formula; symmetry; case; method; remark; result; measured
Hg3Zn3S2Te4; No. 156; -; r2SCAN meta-GGA; -; volume 28.8 Å³ per atom; -
CoAl2; Fm-3m; -; vdW-DF-C09; -; lowest optical-branch frequency at the BZ center (negative for an imaginary mode) 266.5 cm^-1; -
CsInSe2; No. 15; -; r2SCAN+SOC; -; computed bandgap 2.45 eV; CsInSe2 (phase not stated): band gap = 2.81 eV
WMoSe4; Cm; at 4 GPa; optPBE-vdW; -; lowest optical-branch frequency at the BZ center (negative for an imaginary mode) 99.90 cm^-1; -
manganese thiogallate (MnGa2S4); No. 164; -; DFT-LDA; not the ground state; "DOS within ~0.2 eV of EF 0.236 states/eV per atom; spin polarisation near the Fermi level 37.84 %; maximum local spin moment 4.106 μB"; -
Ca2Pd2CoNiP4; C222; -; PET-OMat-S (machine-learned potential); -; "transverse sound velocity vt of the polycrystalline aggregate 3.098 km/s; θD^el 411.3 K"; -
herzenbergite (tin monosulfide); -; -2.25% uniaxial strain along [010], other dimensions held; DFT (PBEsol); without LO-TO splitting; highest Γ-point phonon frequency 273 cm^-1; -
KAu2PSe4; No. 23; -; DFT (PBEsol); -; computed lowest direct bandgap 0.565 eV; -